[PW91] B27 TiSi, [010] axis strained uniaxially by -3.6%: DOS within ~0.2 eV of EF = 0.358 states/eV per atom